DFT results

r2SCAN run on Mn2VTe4 (space group No. 12) finished: mean Bader atomic volume of manganese = 13.4 Å^3, mean Bader atomic volume of vanadium = 12.5 Å^3, mean Bader atomic volume of tellurium = 34.8 Å^3
r2SCAN run on LaYSc4 (space group Cmcm) finished: mean Bader atomic volume of lanthanum = 34.8 Å^3, mean Bader atomic volume of yttrium = 24.5 Å^3, mean Bader atomic volume of scandium = 27.2 Å^3